Computed values

Compound  Space group  Case  Theory  Remark  Result
Fe6RuPd  P4mm  -  r2SCAN meta-GGA  the magnetic order is undecided  largest atomic moment 3.11 μB; magnetisation 0.00 T; size of the spin polarisation at Fermi level 0.00 %; lead of parallel spins over the best other order -3 meV per magnetic atom
Sc3Cu2ZnN  Fd-3m  -  r2SCAN meta-GGA  -  bulk modulus 121 GPa
LaBi3S6  P21/m  -  r2SCAN+rVV10  -  density 6.13 g/cm³; energy above competing phases 3 meV/atom; cohesive energy 4.01 eV/atom
BeSnP2  P-4m2  -  an optimally tuned hybrid with spin-orbit coupling  -  computed band gap 1.2 eV
Nd5NiBi2 (110)  Pbam  -  r2SCAN meta-GGA  -  surface energy 0.8 J/m2
La15Al16O48  R32  -  r2SCAN meta-GGA  -  bulk modulus 198 GPa
CeZr6Sn16TcO48  C2/m  -  r2SCAN meta-GGA  -  bulk modulus 197 GPa
Ta2Nb3C4  C2/m  -  r2SCAN meta-GGA  -  shear modulus 169 GPa; Young's modulus 418 GPa
HfTi2O6  Fddd  compare: mixture  DFT (PBEsol)  -  volume in PBEsol 12.18 Å³ per atom; formation energy in PBEsol -3.237 eV per atom
TlMo3Se3  P63/m  (12-30) surface  r2SCAN meta-GGA  -  surface energy 0.2 J/m2
NiWO4  I4_1md  -  r2SCAN+U  -  density 7.83 g/cm³; energy above competing phases 64 meV/atom
MgBe3Po2Te2  P-4m2  interstitial H  r2SCAN+rVV10, against HSE06's band edges  -  defect's deepest level, from the nearer band edge 0.58 eV; defect's donor level, below the conduction-band bottom 1.81 eV; defect's acceptor level, above the valence-band top 0.58 eV; formation energy of interstitial H⁺ at the valence-band top 1.42 eV